r2SCAN run on ZnSe (F-43m) with P on 3.12% of the Se sites (6.9×10²⁰ cm⁻³), periodic array of neutral dopants, at the undoped r2SCAN lattice, no spin-orbit coupling (remark: not checked against measurements) finished: energy shift of the top of the valence band on doping, with the cores of the host atoms lined up = 0.126 eV, spectral weight retained by the valence band edge = 90 %, projection of the VBM state onto P = 8.6 %, doping-induced conduction band edge shift (aligned at the host cores) = 0.081 eV, retained spectral weight at the conduction band minimum (CBM) = 99 %, phosphorus character of the conduction band edge = 1.5 %
LAK on r2SCAN geometries run on heavily doped CdTe (F-43m) with 1.56% substitution of Te by Cl ([Cl] = 2.3×10²⁰ cm⁻³), without spin-orbit coupling, r2SCAN+rVV10 cell size and shape kept as before doping, periodically spaced neutral dopants (remark: not checked against measurements) finished: energy shift of the top of the valence band on doping, with the cores of the host atoms lined up = -0.026 eV, spectral weight retained by the valence band edge = 96 %, projection of the VBM state onto Cl = 0.1 %, doping-induced conduction band edge shift (aligned at the host cores) = -0.095 eV, retained spectral weight at the conduction band minimum (CBM) = 94 %, chlorine character of the conduction band edge = 1.0 %
LAK on r2SCAN geometries run on GaAs (F-43m) with F on 3.12% of the As sites (6.9×10²⁰ cm⁻³), periodic neutral dopants on C2v sites, pristine r2SCAN cell, no SOC (remark: not checked against measurements) finished: energy shift of the top of the valence band on doping, with the cores of the host atoms lined up = -0.081 eV, spectral weight retained by the valence band edge = 87 %, projection of the VBM state onto F = 0.4 %, doping-induced conduction band edge shift (aligned at the host cores) = 0.060 eV, retained spectral weight at the conduction band minimum (CBM) = 74 %, fluorine character of the conduction band edge = 0.1 %
r2SCAN run on P6₃mc phase of InN with 2.78% of its indium atoms replaced by germanium (8.9×10²⁰ cm⁻³), periodic dopants in the neutral charge state, lattice vectors of the r2SCAN-relaxed undoped host, spin-orbit effects omitted (remark: not checked against measurements) finished: energy shift of the top of the valence band on doping, with the cores of the host atoms lined up = -0.028 eV, spectral weight retained by the valence band edge = 93 %, projection of the VBM state onto Ge = 0.2 %
LAK on r2SCAN geometries run on MgZnO2 (Pmc21) with Zr on 6.25% of the Zn sites (1.3×10²¹ cm⁻³), ordered alloy, periodic array of neutral dopants, at the undoped r2SCAN lattice, no spin-orbit coupling (remark: not checked against measurements) finished: energy shift of the top of the valence band on doping, with the cores of the host atoms lined up = -0.060 eV, spectral weight retained by the valence band edge = 82 %, projection of the VBM state onto Zr = 0.1 %
r2SCAN run on tin-doped GeO2 in the rutile (P42/mnm) structure (Sn on 4.17% of Ge sites, 1.5×10²¹ Sn atoms per cm³), periodic dopants in the neutral charge state, lattice vectors of the r2SCAN-relaxed undoped host, spin-orbit effects omitted (remark: not checked against measurements) finished: energy shift of the top of the valence band on doping, with the cores of the host atoms lined up = -0.014 eV, spectral weight retained by the valence band edge = 99 %, projection of the VBM state onto Sn = 0.0 %, doping-induced conduction band edge shift (aligned at the host cores) = 0.084 eV, retained spectral weight at the conduction band minimum (CBM) = 99 %, tin character of the conduction band edge = 2.1 %
LAK on r2SCAN+rVV10 geometries run on 2H-WS2:Cl (P63/mmc, [Cl] = 3.7×10²⁰ cm⁻³, 1% of S sites), bulk, supercell with neutral dopants, fixed undoped r2SCAN+rVV10 lattice, Wyckoff site symmetry m, spin-orbit coupling omitted (remark: not checked against measurements; another form is close in energy, and other methods may prefer it) finished: energy shift of the top of the valence band on doping, with the cores of the host atoms lined up = -0.008 eV, spectral weight retained by the valence band edge = 99 %, projection of the VBM state onto Cl = 0.1 %, VBM exchange splitting ΔEex (minority − majority) = 0.013 eV, doping-induced conduction band edge shift (aligned at the host cores) = -0.027 eV, retained spectral weight at the conduction band minimum (CBM) = 83 %
HSE06 on r2SCAN+rVV10 geometries run on 2H-WSe2:Br (P63/mmc, [Br] = 6.7×10²⁰ cm⁻³, 2.08% of Se sites), ordered uncharged dopants in a bulk layered crystal, r2SCAN+rVV10-optimized lattice of the undoped material, spin-orbit effects ignored (remark: not checked against measurements; its carriers are neither clearly free nor bound) finished: energy shift of the top of the valence band on doping, with the cores of the host atoms lined up = -0.031 eV, spectral weight retained by the valence band edge = 99 %, projection of the VBM state onto Br = 0.2 %, doping-induced conduction band edge shift (aligned at the host cores) = -0.083 eV, retained spectral weight at the conduction band minimum (CBM) = 95 %, bromine character of the conduction band edge = 1.6 %
LAK on r2SCAN geometries run on heavily doped GaSb (F-43m) with 1.56% substitution of Sb by Ge ([Ge] = 2.7×10²⁰ cm⁻³), without spin-orbit coupling, r2SCAN+rVV10 cell size and shape kept as before doping, periodically spaced neutral dopants (remark: not checked against measurements) finished: energy shift of the top of the valence band on doping, with the cores of the host atoms lined up = 0.034 eV, spectral weight retained by the valence band edge = 99 %, projection of the VBM state onto Ge = 1.3 %, doping-induced conduction band edge shift (aligned at the host cores) = 0.012 eV, retained spectral weight at the conduction band minimum (CBM) = 100 %, germanium character of the conduction band edge = 0.8 %
LAK on r2SCAN geometries run on BP (F-43m) with Si on 1.56% of the B sites (6.7×10²⁰ cm⁻³), periodic array of neutral dopants, at the undoped r2SCAN lattice, no spin-orbit coupling (remark: not checked against measurements) finished: energy shift of the top of the valence band on doping, with the cores of the host atoms lined up = -0.025 eV, spectral weight retained by the valence band edge = 100 %, projection of the VBM state onto Si = 0.5 %, doping-induced conduction band edge shift (aligned at the host cores) = -0.076 eV, retained spectral weight at the conduction band minimum (CBM) = 98 %, silicon character of the conduction band edge = 2.2 %
LAK on r2SCAN geometries run on Se-doped AlN (P63mc, 2.78% of N sites substituted, 1.3×10²¹ cm⁻³), periodic array of neutral dopants, undoped r2SCAN lattice, site symmetry m, no SOC (remark: not checked against measurements) finished: energy shift of the top of the valence band on doping, with the cores of the host atoms lined up = 0.032 eV, spectral weight retained by the valence band edge = 89 %, projection of the VBM state onto Se = 8.1 %, VBM exchange splitting ΔEex (minority − majority) = 0.011 eV, doping-induced conduction band edge shift (aligned at the host cores) = -0.011 eV, retained spectral weight at the conduction band minimum (CBM) = 74 %
TASK on r2SCAN geometries run on heavily doped GaP (F-43m) with 3.12% substitution of P by O ([O] = 7.7×10²⁰ cm⁻³), periodic dopants in the neutral charge state, lattice vectors of the r2SCAN-relaxed undoped host, spin-orbit effects omitted (remark: not checked against measurements) finished: energy shift of the top of the valence band on doping, with the cores of the host atoms lined up = -0.076 eV, spectral weight retained by the valence band edge = 94 %, projection of the VBM state onto O = 1.0 %, VBM exchange splitting ΔEex (minority − majority) = 0.010 eV, doping-induced conduction band edge shift (aligned at the host cores) = 0.047 eV, retained spectral weight at the conduction band minimum (CBM) = 90 %
LAK on r2SCAN geometries run on O-doped AlN (P63mc, 2.78% of N sites substituted, 1.3×10²¹ cm⁻³), periodic dopants in the neutral charge state, lattice vectors of the r2SCAN-relaxed undoped host, spin-orbit effects omitted (remark: not checked against measurements) finished: energy shift of the top of the valence band on doping, with the cores of the host atoms lined up = -0.056 eV, spectral weight retained by the valence band edge = 97 %, projection of the VBM state onto O = 0.4 %, doping-induced conduction band edge shift (aligned at the host cores) = -0.320 eV, retained spectral weight at the conduction band minimum (CBM) = 88 %, oxygen character of the conduction band edge = 5.6 %
LAK on r2SCAN geometries run on cubic BN (F-43m) with C/(C+N) = 1.56% (1.3×10²¹ cm⁻³), without spin-orbit coupling, r2SCAN cell size and shape kept as before doping, periodically spaced neutral dopants, local point group 3m (remark: not checked against measurements; another form is close in energy, and other methods may prefer it) finished: energy shift of the top of the valence band on doping, with the cores of the host atoms lined up = 0.097 eV, spectral weight retained by the valence band edge = 79 %, projection of the VBM state onto C = 6.4 %, VBM exchange splitting ΔEex (minority − majority) = -0.104 eV, doping-induced conduction band edge shift (aligned at the host cores) = 0.039 eV, retained spectral weight at the conduction band minimum (CBM) = 100 %
TASK on r2SCAN geometries run on AlSb (space group F-43m) doped with Sn to 1.1×10²¹ cm⁻³ (6.25% substitution of Al), without spin-orbit coupling, r2SCAN+rVV10 cell size and shape kept as before doping, periodically spaced neutral dopants (remark: not checked against measurements) finished: energy shift of the top of the valence band on doping, with the cores of the host atoms lined up = -0.032 eV, spectral weight retained by the valence band edge = 98 %, projection of the VBM state onto Sn = 1.8 %, VBM exchange splitting ΔEex (minority − majority) = 0.026 eV
TASK on r2SCAN geometries run on GaP (space group F-43m) doped with Si to 1.5×10²¹ cm⁻³ (6.25% substitution of P), periodic dopants in the neutral charge state, lattice vectors of the r2SCAN-relaxed undoped host, spin-orbit effects omitted (remark: not checked against measurements) finished: energy shift of the top of the valence band on doping, with the cores of the host atoms lined up = 0.289 eV, spectral weight retained by the valence band edge = 89 %, projection of the VBM state onto Si = 8.1 %, doping-induced conduction band edge shift (aligned at the host cores) = 0.069 eV, retained spectral weight at the conduction band minimum (CBM) = 99 %, silicon character of the conduction band edge = 1.3 %